When paraelectric lithium tantalate is calculated with DFT (PBE) (remark: doubtful), the conduction-band effective mass is 0.64 m_e. When trigonal HfTiO$_4$ (hafnium titanate) (No. 164) is calculated with r2SCAN meta-GGA, the volume is 26.9 Å^3/atom. We ran HSE06@PBE on cubic MgHfO$_3$ (magnesium hafnate) (No. 221) and found that its calculated minimum direct energy gap is 2.680 eV. When trigonal Zr$_4$SSe$_6$Te (No. 156) is calculated with rev-vdW-DF2, the ΔE$_f$ is -1.36 eV atom⁻¹.